Simulation summary

amorphous SiO$_2$ with 4.1 OH/nm², band of the Si-O stretch of OH bonded to Hf and Si (one mode per cell) at the reacting site before the step O-H* + (O)2HfCl2* → (O)3HfCl* + HCl (earlier: HfCl4 binds at O-H and loses Cl as HCl, then the grafted group loses Cl as HCl to another O-H), cell area 1.5 nm² by r²SCAN+rVV10 (remark: one small patch, and a learned potential made the glass) -> bond length averaged over the stretching bonds 1.682 Å, bond-projected interatomic force constant in Cartesian coordinates 17.6 eV/Å²